DFT results

crystal & space group & method & formation energy per atom [eV/atom] \\
\hline
CsLaSnI6 & P312 & r2SCAN+rVV10 & -1.3 \\
Hf3CuZn8 & R3m & r2SCAN & -0.2 \\
Sn2SbSe6 & C2/m & r2SCAN+rVV10 & -0.4 \\
La2Mn2Ni15 & R-3m & r2SCAN & -0.2 \\
CrTi5(PO4)6 & P1 & r2SCAN+U & -2.8 \\
Zr5CrSb2 & I4/mcm & r2SCAN & -0.5 \\
YHf2Ga4 & I4/mmm & r2SCAN & -0.6 \\
LiCdPdF6 & P4_2nm & r2SCAN & -2.2 \\
Li3Mn4PaO12 & Im-3 & r2SCAN+U & -2.3 \\
Mn2NiSn3 & Cmmm & r2SCAN & -0.1 \\
Zr2RuIn & P2/m & r2SCAN & -0.5 \\
C11H8Cl2N2OZn & C2/c & r2SCAN+rVV10 & -0.2 \\
CrPd14Cu & P4/mmm & r2SCAN & -0.1 \\
YAuGa & Pnma & r2SCAN & -0.9 \\
CoIr2Ga3 & P4/mmm & r2SCAN & -0.4 \\
TiWB2 & Pmc2_1 & r2SCAN & -0.8 \\
YPt2Al & P6_3/mmc & r2SCAN & -1.3 \\
Eu2FeVO6 & P2_1/c & r2SCAN+U & -2.8 \\
C13H16O5 & C2 & r2SCAN+rVV10 & -0.3 \\
Fr4P2S6 & C2/m & r2SCAN+rVV10 & -1.0 \\
ScZn2In & Cmcm & r2SCAN & -0.3 \\
PmO(OH) & P2_1/m & r2SCAN & -2.8 \\
Mg3Pd4Au & Pmmm & r2SCAN & -0.6 \\
ordered Cs0.5Rb2.5O & Amm2 & r2SCAN+rVV10 & -0.8 \\
Ti(SO4)2 & C2/m & r2SCAN+rVV10 & -1.8 \\
Ir2PtB2 & I4/mmm & r2SCAN & -0.2 \\
Cs2BiSb2 & Fmmm & r2SCAN+rVV10 & -0.5 \\
NiCu & R-3m & r2SCAN & 0.0 \\
Sr5Fe3W2O15 & I4/m & r2SCAN+U & -2.6 \\
ordered Ta0.5Nb0.5Pd3 & Pmm2 & r2SCAN & -0.5 \\
Ca3GaAs3 & Pnma & r2SCAN & -1.2 \\
C16H4N4Cl4 & P-1 & r2SCAN+rVV10 & 0.1 \\